First-principles data

Calculations on the etch step (*O)2SiF2 + HBr(g) → (*O)SiBrF2 + *OH (HBr breaking the Si-O back bond; once the site has reacted with 1 HF) on noncrystalline SiO2 surface with 4.1 OH per 100 Å² (at the Si atom initially bonded to two F (1.57, 1.58 Å) and two O (1.60, 1.61 Å), 1.61 Å bond cleaved, 1.45 nm² surface cell) with r2SCAN+rVV10 (remark: one patch of a glass that a learned potential made; one site of one small amorphous model; the surface is metastable, as it has a lower form; charges from the smooth valence density) yield a net atomic charge of the reacting Si in the TS from Bader analysis of 3.22 e, a net atomic charge of the reacting O in the TS from Bader analysis of -1.56 e, a net atomic charge of the reacting Br in the TS from Bader analysis of -0.63 e and a net atomic charge of the reacting H in the TS from Bader analysis of 0.62 e. Calculations on the reaction [C3H4F3S]* + MoO2Cl2 → Cl* + [C3H4F3S]MoO2Cl at a full inhibitor layer of CF3C2H4SH (bound by CF3C2H4SH + NH2* → C3H4SF3* + NH3; 3.4 per nm²), less one molecule per cell, on amorphous Si3N4 film surface with NH2 and NH site densities of 4.3 and 4.3 nm⁻², respectively (1.16 nm² of surface per supercell) with r2SCAN+rVV10 (remark: an unconfirmed saddle; one patch of a glass that a learned potential made; the reference layer relaxed to a lower form; the slab has a lower form) yield a partial charge of the reacting Si atom at the transition state from Bader analysis of 3.06 e, a partial charge of the reacting S atom at the transition state from Bader analysis of -0.54 e, a partial charge of the reacting Mo atom at the transition state from Bader analysis of 2.46 e and a partial charge of the reacting Cl atom at the transition state from Bader analysis of -0.73 e.